formula, symmetry, system, functional, remark, result
RbK2Cl3, Immm, "(010) surface plane, 6.4 Å thin film", DFT (LDA), -, calculated smallest direct gap 4.709 eV
TiWN2, P3m1, "(11-20) surface plane, 7.6 Å thin film", r²SCAN+D3(BJ), -, density of states within about 0.2 eV of the Fermi level 0.420 states/eV per atom
hafnium germanate, C2/c, "Bi-for-Hf substitution, 1 of 4 replaced", DFT-r2SCAN, -, net spin moment of the cell 0.957 μB; largest spin moment on one atom 0.193 μB
ordered YMo0.5W0.5As3, Pm, -, MACE-MPA-0 (machine-learned potential), -, formation energy -0.2 eV/atom
VMo2, Cmcm, -, DFT (LDA), doubtful: it includes the strain energy of another functional's geometry, formation energy -0.1 eV/atom
MgO, Fm-3m, "Ga substituting for Mg, 6.25% Ga", DD-r²SCANH, doubtful, net spin moment of the cell 1 μB; largest spin moment on one atom 0.441 μB
Y2PtIn, -, "(110)-oriented slab, film thickness ~10 Å, plane indexed on the ordered lattice, Al replacing the outermost In atoms", DFT-PBEsol, -, mean distance to the nearest neighbour 2.912 Å; height between the outermost atoms 7.502 Å; distance from a replaced site to the nearest atom of the rest of the film 3.129 Å
Sc2SnN, P6_3/mmc, "(10-10) surface plane, 14.1 Å thin film", DFT-HSE06, -, density of states within about 0.2 eV of the Fermi level 0.443 states/eV per atom